First-principles data

I⁺ fragment ion production via e⁻ + SiFBrI → SiFBr + I⁺ + 2e⁻ in the gas phase was studied in CCSD(T)//ωB97X-D3(BJ) (remark: not checked against measurements), where its 0 K thermochemical limit for the reaction equals 11.48 eV.